DFT results

Q: What does DFT-PBEsol give for Br3 Cs1 K2 (Immm)?
A: The min. optical phonon freq. at Γ (imag. as negative) is 41.75 cm^-1.

Task: estimate the DFT-PBEsol result for Ag4 Ni1 Sc5 (P4/mmm).
Answer: min. optical phonon freq. at Γ (imag. as negative) 48.01 cm^-1

Q: What does DFT-PBEsol give for ordered GaP0.2As0.8 (Imm2)?
A: The min. optical phonon freq. at Γ (imag. as negative) is 65.37 cm^-1.

Q: What does PET-OMat-S (machine-learned potential) give for Ba1 Co1 La2 (R-3m)?
A: The min. optical phonon freq. at Γ (imag. as negative) is 24.82 cm^-1.

Q: What does PET-OMat-S (machine-learned potential) give for Fe1 Ta2 V1 (P4/mmm)?
A: The min. optical phonon freq. at Γ (imag. as negative) is 97.27 cm^-1.

Task: estimate the DFT-PBEsol result for At1 Ba2 N2 (C2/c).
Answer: min. optical phonon freq. at Γ (imag. as negative) 47.66 cm^-1

Task: estimate the DFT-PBEsol result for O6 Ta1 Ti2 (P42/mnm).
Answer: min. optical phonon freq. at Γ (imag. as negative) 58.46 cm^-1

Task: estimate the AM05 result for Au4 Ni1 (I4/m).
Answer: min. optical phonon freq. at Γ (imag. as negative) 64.11 cm^-1

Task: estimate the MACE-MPA-0 (machine-learned potential) result for Nb8 Sn1 (I4/mmm).
Answer: min. optical phonon freq. at Γ (imag. as negative) 81.06 cm^-1

Task: estimate the DFT-PBEsol result for Ga1 Ge1 Mn1 (I4/mmm).
Answer: min. optical phonon freq. at Γ (imag. as negative) 102.8 cm^-1

Task: estimate the PET-OMAD-S (machine-learned potential) result for Ir4 Pd1 Sc5 (P4/mmm).
Answer: min. optical phonon freq. at Γ (imag. as negative) 48.87 cm^-1

Task: estimate the DFT-PBEsol result for Au3 Pd1 Sn6 (P3m1).
Answer: min. optical phonon freq. at Γ (imag. as negative) 26.46 cm^-1

Q: What does DFT-PBEsol give for In3 P1 Sb2 (Cm)?
A: The min. optical phonon freq. at Γ (imag. as negative) is 35.98 cm^-1.

Q: What does DFT-PBEsol give for Ni2 Sb1 Sn1 (P-6m2)?
A: The min. optical phonon freq. at Γ (imag. as negative) is 140.2 cm^-1.

Task: estimate the SevenNet-l3i5 (machine-learned potential) result for TaWMo2 (Imm2).
Answer: min. optical phonon freq. at Γ (imag. as negative) 118.1 cm^-1

Task: estimate the MEAM (force field) result for TiPt7 (I4/mmm).
Answer: min. optical phonon freq. at Γ (imag. as negative) 83.99 cm^-1

Task: estimate the PET-MAD-S 1.6 (machine-learned potential) result for Mg1 Pb4 S4 Se1 (Imm2).
Answer: min. optical phonon freq. at Γ (imag. as negative) -110.5 cm^-1

Task: estimate the PET-MAD-S 1.6 (machine-learned potential) result for Cu1 In1 Pd2 (P3m1).
Answer: min. optical phonon freq. at Γ (imag. as negative) 68.72 cm^-1

Task: estimate the MEAM (force field) result for Mn3 Ni1 (I4/mmm).
Answer: min. optical phonon freq. at Γ (imag. as negative) 164.5 cm^-1

Q: What does DFT-PBEsol give for ordered In0.8Ga0.2P0.6As0.4 (Imm2)?
A: The min. optical phonon freq. at Γ (imag. as negative) is 47.67 cm^-1.

Task: estimate the PET-OMat-S (machine-learned potential) result for Co1 Pd1 Pt4 (P4/mmm).
Answer: min. optical phonon freq. at Γ (imag. as negative) 55.03 cm^-1

Task: estimate the DFT-PBEsol result for BaCu2HfSe4 (I222).
Answer: min. optical phonon freq. at Γ (imag. as negative) -33.63 cm^-1

Q: What does PET-OMat-S (machine-learned potential) give for As1 Co1 O4 (Imma)?
A: The min. optical phonon freq. at Γ (imag. as negative) is 130.3 cm^-1.

Task: estimate the MACE-MPA-0 (machine-learned potential) result for Ba1 In1 Sr1 (F-43m).
Answer: min. optical phonon freq. at Γ (imag. as negative) 64.92 cm^-1

Q: What does DFT-r2SCAN give for Cu4 Mn1 Sc5 (P4/mmm) (remark: doubtful)?
A: The min. optical phonon freq. at Γ (imag. as negative) is 62.71 cm^-1.

Q: What does DFT-PBEsol give for C4 Si1 Ta2 Zr1 (P3m1)?
A: The min. optical phonon freq. at Γ (imag. as negative) is 61.14 cm^-1.

Task: estimate the MEAM (force field) result for Cu1 Pt4 (R-3m).
Answer: min. optical phonon freq. at Γ (imag. as negative) 45.75 cm^-1

Task: estimate the MACE-MPA-0 (machine-learned potential) result for As2 Au1 In1 (C2/m).
Answer: min. optical phonon freq. at Γ (imag. as negative) 46.25 cm^-1

Q: What does DFT-PBEsol give for BaSrCdAs2 (Cmc21)?
A: The min. optical phonon freq. at Γ (imag. as negative) is 61.38 cm^-1.

Q: What does DFT-PBEsol give for HgPo (P3121)?
A: The min. optical phonon freq. at Γ (imag. as negative) is 20.73 cm^-1.

Task: estimate the PET-OMat-S (machine-learned potential) result for Co1 Cu1 Sn2 (P-6m2).
Answer: min. optical phonon freq. at Γ (imag. as negative) 72.46 cm^-1

Task: estimate the PET-OMAD-S (machine-learned potential) result for Ag2 Au1 Mg3 (P4/mmm).
Answer: min. optical phonon freq. at Γ (imag. as negative) 67.97 cm^-1